Computed values

At the rev-vdW-DF2 level, HCOOH(ads) → HCO(ads) + OH(ads) on Cl-covered Ru(0001), initial Cl coverage 5.9 atoms nm⁻² (in-plane cell area 1.02 nm²) (remark: this method missed its lab check on clean surfaces' barriers; the barrier may be too high, as the path starts above the reactants' lowest state; any barrier to entering the layer is left out) shows an energy of the activated complex relative to the reactant in the gas phase of 0.06 eV.